TiAlN2 [I41/amd, #141], H bound to the Ti vacancy
functional: DFT-r2SCAN
remark: not checked against measurements; the lone vacancy reconstructs, with one Al atom moved from its own site to a site of Ti
common logarithm of the vacancy content per matrix atom that puts half of the H in H–vacancy complexes at 100 °C: -28.0
common logarithm of the vacancy content per matrix atom that puts half of the H in H–vacancy complexes at 400 °C: -15.5
common logarithm of the vacancy content per matrix atom that puts half of the H in H–vacancy complexes at 800 °C: -9.7

a-In-Ga-O (cation ratio In:Ga = 1:1), Ga atom (bonded to 4 O; 2.78 Å from the defect) at interstitial H (charge +1; as a hydroxyl; nearest metals In at 2.6 Å, In at 2.7 Å, Ga at 2.8 Å, In at 2.8 Å and Ga at 2.9 Å)
functional: LAK on r2SCAN geometries
remark: such values missed their lab check; a learned potential made the glass
⁷¹Ga quadrupole coupling C_Q (eQV_zz/h): -13.4 MHz

Si(001)-(2×1) surface terminated with hydrogen except at the reaction site, band of the antisymmetric Si-H stretch of SiH3 bonded to Ge (2 modes per cell) at the reacting site after the step Si2H6(g) → SiH3* + SiH3* (at neighbouring atoms of two dimers in one row (bare Si and bare Ge)), simulation cell of 2.4 nm²
functional: rev-vdW-DF2
remark: the product may have lower forms
average interatomic distance in the bonds that stretch: 1.496 Å

aqueous cleavage of the Sn-O bond of Sn(OH)3-OGa(OH)2(H2O) (a cluster model of an oxide of In, Ga, Zn or Sn, such as IGZO or ITO) by oxalic acid, 3 additional explicit water molecules, 1 M etchant, pathway in which the metal first binds the incoming group
functional: ωB97M-V/C-PCM//B3LYP-D4
remark: this method missed its lab check; the change with temperature is unreliable; the metal has fewer neighbors than in many solids, so may react far more easily than its film; the metal may hold too few waters; ωB97M-V's barriers on metals are below measured ones; forms with a further bridge, which can be much lower, were left out
log10 of the pseudo-first-order Eyring rate constant per bond in s⁻¹ at 80 °C and 1 mol/L etchant: 3.4

dissociative electron attachment to gas-phase CFCl2 yielding CCl2⁻ + F
functional: PBE0-D3(BJ)//ωB97X-D3(BJ)
remark: not checked against measurements
0 K thermochemical limit for the reaction: 2.66 eV

PH3 adsorbate on the Co/Si-terminated CoSi2(110) facet
functional: optB88-vdW//rev-vdW-DF2
remark: the same calculation in rev-vdW-DF2 missed its lab check on binding energies
harmonic-oscillator adsorption free energy at 10 Pa, 200 °C: -0.19 eV
harmonic-oscillator adsorption free energy at 10 Pa, 300 °C: 0.04 eV
harmonic-oscillator adsorption free energy at 10 Pa, 400 °C: 0.27 eV

amorphous In-Ga oxide (In:Ga = 1:2), O atom (bonded to 1 In and 2 Ga; 3.11 Å from the defect) at an O vacancy holding one H (charge +1; as H on metal; the missing O was bonded to 4 Ga; nearest metals Ga at 1.8 Å, Ga at 2.0 Å, Ga at 2.2 Å, Ga at 2.2 Å and Ga at 3.3 Å)
functional: DFT-r2SCAN
remark: not checked against measurements; a learned potential made the glass; without the cell's charged background, about 0.2 eV higher per unit of positive charge; with the core hole its sign may differ
initial-state O 1s core-level shift (CLS) from the mean O binding energy in the defect-free film: -0.11 eV
O 1s binding energy shift in the initial-state approximation, relative to the same atom without the defect: 0.10 eV

silanol-terminated SiO2 (α-cristobalite, (101) face) with 4.9 single ≡Si–OH sites per nm², Cl atom (in C4H9Cl2HfO; bonded to Hf; one of 2 alike) of the adsorbed product of the step O-HfCl3* + tBuOH → O-HfCl2(OtBu)* + HCl (earlier: HfCl4 binds at O-H and loses Cl as HCl), 0.61 nm⁻² coverage
functional: HSE06 ΔSCF on r2SCAN+rVV10 geometries
remark: not checked against measurements; the product may have lower forms
Cl 2p3/2 core-electron binding energy shift (ΔCEBE) relative to Cl bound to Hf in an isolated HfCl4 molecule: -1.74 eV